Simulation summary

Sr4Sb2N [I4/mmm], (100) surface, 7.5 Å film; PBEsol; γ_surf 0.69 J/m²
PdAuIn(11-20) slab [R-3m, rhombohedral], 8.8 Å slab; r2SCAN; γ_surf 0.82 J/m²
YNi4GaAl2(10-10) slab [R-3m, rhombohedral], 5.8 Å slab; LDA (remark: doubtful: it includes the strain energy of another functional's geometry); γ_surf 2.12 J/m²
In3Ga2Te5 [I4/mmm], (100) surface, 8.6 Å film; HSE12 (remark: doubtful: it includes the strain energy of another functional's geometry); γ_surf 0.20 J/m²
Au4Ag3Sn2(100) slab [C2/m, monoclinic], 4.4 Å slab; SG4 (remark: doubtful: it includes the strain energy of another functional's geometry); γ_surf 0.95 J/m²
V4MoMn5(110) slab [P4/mmm, tetragonal], 6.0 Å slab; PBEsol (remark: doubtful); γ_surf 3.33 J/m²
Ru4Rh3 [P63/m], (0001) surface, 10.7 Å film; LDA (remark: doubtful: it includes the strain energy of another functional's geometry); γ_surf 3.14 J/m²
V3Mo2(11-20) slab [R-3m, rhombohedral], 6.3 Å slab; r2SCAN; γ_surf 2.98 J/m²
Ti2RuAu(110) slab [P4/mmm, tetragonal], 10.7 Å slab; r2SCAN+SOC; γ_surf 1.83 J/m²
Ca2PdIn(110) slab [P4/mmm, tetragonal], 5.0 Å slab; r2SCAN; γ_surf 0.63 J/m²
TaRu3Al2(110) slab [P4/mmm, tetragonal], 8.7 Å slab; LDA (remark: doubtful: it includes the strain energy of another functional's geometry); γ_surf 2.79 J/m²
ZnSnPSb(010) slab [Cc, monoclinic], 4.2 Å slab; HSE06; γ_surf 0.48 J/m²
Mg3BN3(110) slab [P4/mmm, tetragonal], 4.4 Å slab; SCAN+rVV10 (remark: doubtful: it includes the strain energy of another functional's geometry); γ_surf 0.97 J/m²
SrRuSi3(100) slab [I4mm, tetragonal], 4.2 Å slab; r2SCAN; γ_surf 1.12 J/m²
FrKCl2(11-20) slab [R-3m, rhombohedral], 11.7 Å slab; r2SCAN+D3(BJ); γ_surf 0.28 J/m²
BaBi3(311) slab [Pm-3m, cubic], 9.1 Å slab; r2SCAN; γ_surf 0.28 J/m²